Computed values

Mg5 Si3 in P4/ncc
functional: DFT (r2SCAN)
R(450 nm): 64 %
R(550 nm): 55 %
R(633 nm): 56 %
R(650 nm): 56 %